DFT results

## InGaO3 (space group R3c, #161), +0.8% equibiaxial strain in (0001)
PBE0 results
calculated bandgap energy: 4.0 eV
measured: unstrained InGaO3 (β-Ga2O3 type, C2/m): band gap = 3.3 eV (approximate)